Simulation summary

crystal, symmetry, functional, result
Cl8ReTc, "Pc, no. 7", r2SCAN+rVV10, crystal density 3.96 g/cm3; energy above the convex hull of competing phases 11 meV per atom; crystal binding energy relative to isolated atoms 3.47 eV per atom
CsCoCl3, P63/mmc, r2SCAN+U+rVV10, crystal density 3.74 g/cm3
L21 CoCu2Sn, -, GGA-PBEsol, crystal density 9.50 g/cm3; density of states at the Fermi energy 0.66 per eV per atom
Be2Ni2TaZr, "P-62m, no. 189", r²SCAN, crystal density 8.56 g/cm3; energy above the convex hull of competing phases 143 meV per atom; crystal binding energy relative to isolated atoms 5.37 eV per atom; density of states at the Fermi energy 0.71 per eV per atom
GdNpO4, "P4/mmm, no. 123", r²SCAN, crystal density 9.88 g/cm3; crystal binding energy relative to isolated atoms 6.85 eV per atom
Cl2Co9O8, "P-4m2, no. 115", r²SCAN, crystal density 4.85 g/cm3; energy above the convex hull of competing phases 90 meV per atom; crystal binding energy relative to isolated atoms 4.65 eV per atom
BaMgTe2, "Pnma, no. 62", GGA-PBE, crystal density 4.63 g/cm3; energy above the convex hull of competing phases 36 meV per atom; crystal binding energy relative to isolated atoms 3.37 eV per atom
As2Be3, "I-42d, no. 122", r2SCAN+rVV10, crystal density 4.01 g/cm3; energy above the convex hull of competing phases -31 meV per atom; crystal binding energy relative to isolated atoms 3.73 eV per atom
EuMgPd2, "Fm-3m, no. 225", GGA-PBE, crystal density 7.90 g/cm3; energy above the convex hull of competing phases 130 meV per atom; crystal binding energy relative to isolated atoms 3.30 eV per atom; density of states at the Fermi energy 1.33 per eV per atom
Hg3K4O4, "P4/mmm, no. 123", r2SCAN+rVV10, crystal density 5.60 g/cm3; energy above the convex hull of competing phases 34 meV per atom; crystal binding energy relative to isolated atoms 2.65 eV per atom
Al6GdLu, "Fm-3m, no. 225", r²SCAN, crystal density 5.50 g/cm3; energy above the convex hull of competing phases 22 meV per atom; crystal binding energy relative to isolated atoms 4.17 eV per atom; density of states at the Fermi energy 0.27 per eV per atom
LuNi2 Laves phase, Fd-3m, GGA-PBE, crystal density 10.93 g/cm3; crystal binding energy relative to isolated atoms 5.05 eV per atom; density of states at the Fermi energy 0.62 per eV per atom